crystal & space group & theory & bulk modulus [GPa] & expt. \\
\hline
Ga$_{5}$La$_{3}$O$_{12}$ & Ia$\bar{3}$d, no. 230 & DFT-PBEsol & 156 & - \\
KMg4Al9Si9O36 & P1 & DFT-r2SCAN & 132 & - \\
V$_{2}$Si$_{4}$O$_{11}$ & P$\bar{1}$, no. 2 & r2SCAN+U & 93 & - \\
SnIr$_{2}$La$_{2}$ & C2/c, no. 15 & r2SCAN+rVV10 & 107 & - \\
Zn$_{2}$Na$_{2}$Si$_{2}$O$_{7}$ & Ama2, no. 40 & DFT-r2SCAN & 71 & - \\
MoTa$_{2}$S$_{6}$ & P6$_{3}$/m, no. 176 & r2SCAN+rVV10 & 54 & - \\
Ga$_{2}$CaI$_{6}$ & R$\bar{3}$, no. 148 & r2SCAN+rVV10 & 16 & - \\
W$_{2}$O$_{5}$ & P2/m, no. 10 & r2SCAN+U+rVV10 & 218 & - \\
SnInZr & Cmcm, no. 63 & DFT-r2SCAN & 90 & - \\
IrNiMg$_{2}$O$_{6}$ & R3, no. 146 & r2SCAN+U & 165 & - \\
YZnPO & P4/nmm & r2SCAN+rVV10 & 91 & - \\
LaSBr & Pbca, no. 61 & DFT-r2SCAN & 47 & - \\
PrZr6Sb7O24 & #1 & DFT-r2SCAN & 74 & - \\
AlHf$_{3}$O & Cmcm, no. 63 & r2SCAN+rVV10 & 163 & - \\
CuPt$_{2}$Hf & Pmmn, no. 59 & DFT-r2SCAN & 211 & - \\
MnYSi & P4/nmm, no. 129 & DFT-PBEsol & 95 & - \\
TlAgTe & Pnma & r2SCAN+rVV10 & 44 & - \\
YVO3 & Pnma & r2SCAN+rVV10 & 204 & - \\
Cd$_{2}$GeP$_{4}$ & Pnma, no. 62 & DFT-r2SCAN & 62 & - \\
Ni5Pt6 & P1 & DFT-r2SCAN & 219 & - \\
MgAg$_{2}$GeTe$_{4}$ & I$\bar{4}$, no. 82 & DFT-r2SCAN & 42 & - \\
rhombohedral SnTe & - & DFT-r2SCAN & 31 & SnTe (cubic, Fm-3m): bulk modulus = 45.7 GPa (single crystal, 80 K, from single-crystal elastic constants) \\
Pd$_{4}$SrSi$_{2}$ & P4$_{2}$/mnm, no. 136 & DFT-r2SCAN & 132 & - \\
AgPt$_{4}$Fe$_{3}$ & P4/mmm, no. 123 & DFT-r2SCAN & 209 & - \\